Formula  Space group  Case  Functional  Result
Ti3CrCN3  R3m  Sn substituting for Ti (site 1 of 3), 16.7% Sn  vdW-DF-cx  density of states within about 0.4 eV of the Fermi level 0.343 states/eV per atom; spin polarisation near the Fermi level 3.80 %; net spin moment of the cell 4.372 μB; largest spin moment on one atom 2.352 μB
In3Pd2RuMg3  P-62m, no. 189  -  rSCAN  density of states within about 0.4 eV of the Fermi level 0.396 states/eV per atom
AgNiRu2  Cmmm, no. 65  point defect Ir_Ru, 1 in 18  r²SCAN+SOC  density of states within about 0.4 eV of the Fermi level 1.338 states/eV per atom
Al4CuPdSc2  Amm2, no. 38  point defect Ti_Sc (next to 10 Al and 3 Cu), 1 in 8  LDA  density of states within about 0.4 eV of the Fermi level 0.423 states/eV per atom
θ-tantalum(III) nitride  -  point defect Ba_Ta, 1 in 18  GGA-PBEsol  density of states within about 0.4 eV of the Fermi level 0.194 states/eV per atom
PdNb2Se6  C2/m  -  r²SCAN+rVV10  density of states within about 0.4 eV of the Fermi level 0.183 states/eV per atom
Ru3GeSi2  P4/mmm, no. 123  -  OFR2  density of states within about 0.4 eV of the Fermi level 0.171 states/eV per atom
ZrZnInAl  Pmmm  Li substituting for Zn, 1 in 8  HSE06  density of states within about 0.4 eV of the Fermi level 0.239 states/eV per atom